First-principles data

At the HSE06 hybrid DFT level, Sr7Ru2O12 (R32) shows a calculated least direct gap of 2.94 eV.

At the r2SCAN meta-GGA level, MgZr(BO3)2 (P312) shows a density of 3.84 g/cm³, an energy above competing phases of 56 meV/atom and a cohesive energy of 6.68 eV/atom.

According to r2SCAN meta-GGA, Y₆CrGe (Pm) has a net magnetic moment of 0.23 μB/atom.

At the r2SCAN+rVV10 level, Cu₂Ni₃S₄ (P3̄m1) shows a net magnetic moment of 0.00 μB/atom.

At the r2SCAN+U level, SrFeO(BO₃) (Pnma) shows a formation energy of -2.57 eV/atom.

According to r2SCAN meta-GGA, Mn2FeB2 (P4/mbm) has a volume of 8.9 Å³/atom.

According to HSE06+D3, PtWCl₆ (P1̄) has a net magnetic moment of 0.00 μB/atom.

At the r2SCAN+rVV10 level, MgSe (magnesium selenide) (P4/nmm) shows a net magnetic moment of 0.00 μB/atom.

According to r2SCAN+rVV10, AlTiNS₂ (P3̄m1) has a density of 3.32 g/cm³, an energy above competing phases of 66 meV/atom, a cohesive energy of 5.44 eV/atom and a states at Fermi level of 0.07 per eV per atom.

According to r2SCAN meta-GGA, Ta2WMn5Al (Imma) has a bulk modulus of 143 GPa.

At the r2SCAN meta-GGA level, Co₃NiCu₆ (R3̄m) shows a formation energy of 0.01 eV/atom.

At the r2SCAN+rVV10 level, MgV₂Se₃ (P6₃/mmc) shows a net magnetic moment of 0.00 μB/atom.

According to r2SCAN meta-GGA, Cu₂HfO₄ (P2₁) has a largest atomic moment of 0.60 μB, a magnetisation of 0.00 T and a lead of parallel spins over the best other order of -44 meV per magnetic atom.

According to r2SCAN meta-GGA, BaNb₅O₈ (P4/m) has a calculated band gap of 0.00 eV.

According to r2SCAN meta-GGA, Sr₂B (Cmcm) has a net magnetic moment of 0.00 μB/atom.

According to PBEsol+DMFT at 600 K with a fixed double counting, paramagnetic, HfCoPdSn (F-43m) (double counting: fixed, bands: pbesol, kelvin: 600) has a paramagnet's gap by DMFT of 0.0 eV, a mass enhancement by DMFT of 1.55, an electronic heat capacity coefficient γ by DMFT, per formula unit of 12.0 mJ/(mol K²), a paramagnet's largest lasting local moment along one axis by DMFT of 0.56 μB and a largest instantaneous local moment along one axis by DMFT of 1.46 μB.